Calculated properties

Compound; Space group; System; Functional; Theoretical band gap [eV]; expt.
cobalt monoaluminide (CoAl); P-6m2; -; r2SCAN meta-GGA; 0.00; CoAl (Pm-3m): band gap 0 eV (metallic, no gap)
lanthanum yttriate (LaYO3); P21/m; -; mBJ; 4.96; -
HgZnOSe; P3m1; -; MS2; 0.00; -
ScNiO3; P4mm; 6 GPa; r2SCAN meta-GGA; 0.00; -